{"formula": "hydroxylated m-HfO2(-111) surface (OH coverage: 2.3 nm⁻² terminal, 2.3 nm⁻² bridging)", "case": "band of the bend of OH bonded to two Hf (the lower in wavenumber of 2 such; 2 modes per cell) at the reacting site after the step O-H* + MoF6 → O-MoF5* + HF, simulation cell of 1.3 nm²", "xc": "r2SCAN+rVV10", "remark": "not checked against measurements; other bonds also changed, which the equation doesn't show; the product may have lower forms", "per-cell infrared absorption intensity for light polarized normal to the surface [km/mol]": 28}